Crystal & Symmetry & Case & Functional & Result \\
\hline
FeCo₄Al & C2/m & compare: mixture & BEEF-vdW & formation energy calculated with the BEEF-vdW functional -0.159 eV/atom; Bayesian error estimate for the energy of formation (BEEF-vdW) 0.020 eV/atom; spread in the energy relative to the mixture of competing phases 12 meV atom⁻¹; ensemble fraction with E < E(competing-phase mixture) 0.00 % \\
Cu₂MgSiTeSe₃ & Cm & compare: mixture & BEEF-vdW & formation energy calculated with the BEEF-vdW functional -0.451 eV/atom; Bayesian error estimate for the energy of formation (BEEF-vdW) 0.078 eV/atom; spread in the energy relative to the mixture of competing phases 47 meV atom⁻¹; ensemble fraction with E < E(competing-phase mixture) 13 % \\
ScTe & P6₃/mmc & compare: structure & BEEF-vdW & formation energy calculated with the BEEF-vdW functional -1.107 eV/atom; Bayesian error estimate for the energy of formation (BEEF-vdW) 0.183 eV/atom; σ(ΔE) relative to the lower-energy polymorph reported in its trial 22 meV atom⁻¹; ensemble probability of a negative energy relative to the trial's reported lower-energy structure 20 % \\
Y₄SbTe₃ & I4/mmm & compare: mixture & BEEF-vdW & formation energy calculated with the BEEF-vdW functional -1.267 eV/atom; Bayesian error estimate for the energy of formation (BEEF-vdW) 0.202 eV/atom; spread in the energy relative to the mixture of competing phases 5 meV atom⁻¹; ensemble fraction with E < E(competing-phase mixture) 1 % \\
NiTeO₃ & Pnma & compare: mixture & BEEF-vdW & formation energy calculated with the BEEF-vdW functional -0.870 eV/atom; Bayesian error estimate for the energy of formation (BEEF-vdW) 0.192 eV/atom; spread in the energy relative to the mixture of competing phases 42 meV atom⁻¹; ensemble fraction with E < E(competing-phase mixture) 23 % \\
SrAl4O7 & C2/c & compare: mixture & BEEF-vdW & formation energy calculated with the BEEF-vdW functional -3.106 eV/atom; Bayesian error estimate for the energy of formation (BEEF-vdW) 0.368 eV/atom; spread in the energy relative to the mixture of competing phases 19 meV atom⁻¹; ensemble fraction with E < E(competing-phase mixture) 77 % \\
Cu3BS4 & I-42m & compare: mixture & BEEF-vdW & formation energy calculated with the BEEF-vdW functional -0.297 eV/atom; Bayesian error estimate for the energy of formation (BEEF-vdW) 0.096 eV/atom; spread in the energy relative to the mixture of competing phases 4 meV atom⁻¹; ensemble fraction with E < E(competing-phase mixture) 100 % \\
NbPS & Immm & compare: mixture & BEEF-vdW & formation energy calculated with the BEEF-vdW functional -0.814 eV/atom; Bayesian error estimate for the energy of formation (BEEF-vdW) 0.099 eV/atom; spread in the energy relative to the mixture of competing phases 20 meV atom⁻¹; ensemble fraction with E < E(competing-phase mixture) 0.00 % \\